First-principles data

[RPBE//r2SCAN+rVV10] α-AlF3(01-12) (CN = 5 site), reaction AlBr* + F* + SiBr4(g) → AlBr2* + SiFBr3(g) at a top Al atom (originally bonded to 5 F), 1.92 nm² cell (remark: not checked against measurements; a state may be metastable): reaction energy of the ligand's uptake = 0.45 eV
[r2SCAN+rVV10] (0001) surface of fluorinated α-Al2O3, 15.3 F atoms/nm², reaction Al* + F* + Al(CH3)3(g) → Al(CH3)* + AlF(CH3)2(g) at a top Al atom (originally bonded to 3 O and 3 F), 1.37 nm² cell (remark: not checked against measurements): reaction energy of the ligand's uptake = 0.85 eV
[HSE06-D3(BJ)//r2SCAN+rVV10] clean surface of amorphous HfO2, reaction Hf* + Hacnac(g) → Hf(acnac)* + H* (on O) (acnac = 4-iminopent-2-en-2-olate) at a top Hf atom (originally bonded to 5 O), 1.19 nm² cell (remark: not checked against measurements; one patch of a glass that a learned potential made): reaction energy of the ligand's uptake = -3.12 eV